Computed values

CdZn2S2Se in I-4m2, +1% uniaxial strain along [100] by DFT-PBEsol (remark: doubtful) → orientationally averaged electronic relative permittivity εr,∞ 6.700, zero-frequency electronic refractive index (directional average) 2.588